First-principles data

- In₃MgCa₂Sr₂ (space group R3m): HSE06 hybrid DFT volume 32 Å³ per atom